DFT results

orthorhombic Ba3InP3 in Cmce | DFT (r2SCAN) | rigidity modulus 18 GPa | elastic modulus (E) 46 GPa